First-principles data

Within HSE06, TiRh [P4/mmm] is found to have a Ti spin magnetic moment ms of 0.47 Bohr magnetons. L21 Pd2TiIn was studied in r2SCAN, where its Ti spin magnetic moment ms equals 0.00 Bohr magnetons.